According to HSE06+D3, H16O4P2Sn6 (P-1) (-0.75% biaxial strain parallel to (100)) has a calculated band gap of 3.7 eV.

According to rMS-RPBEl, TiPt2Al5 (P2/m) has a calculated band gap of 0.0 eV.

At the hybrid DFT (HSE06) level, O12Pb3SrTi4 (Amm2) shows a calculated band gap of 3.0 eV.

According to PBEsol+DMFT, TiFe4Ir (F-43m) has a calculated band gap of 0.0 eV.

According to DFT (LDA), AlGaPSb (P-4m2) has a calculated band gap of 0.3 eV.

At the DFT (PBEsol) level, Sr4Ir4Ga2SnGe (I4mm) shows a calculated band gap of 0.0 eV.

When unstrained VO2 (monoclinic M1, P21/c) is measured, the band gap is 0.7 eV (approximate, insulating phase below 68 C). At the DFT (PBEsol) level, paramontroseite vanadium dioxide (-2.4% biaxial strain parallel to (010)) shows a calculated band gap of 0.0 eV.

At the HSE06@PBE level, indium disilicate (In2Si2O7) (C2/m) (under uniaxial strain of +2% in the [001] direction, other dimensions fixed) shows a calculated band gap of 4.5 eV.

At the r2SCAN+rVV10 level, AlBNP (C2/m) (at 15 GPa) shows a calculated band gap of 1.4 eV.

According to hybrid DFT (HSE06), Mg2Ti2Ir2InAl (P-4m2) (+0.5% biaxial strain in the (001) plane) has a calculated band gap of 1.3 eV.

According to hybrid DFT (HSE06), Ca5Cd (C2/m) (remark: doubtful: it relaxed to a cell whose proportions differ from the given one's by over 8%) has a calculated band gap of 0.0 eV.

According to WC, As2RbTlZn2 (P-3m1) has a calculated band gap of 0.3 eV.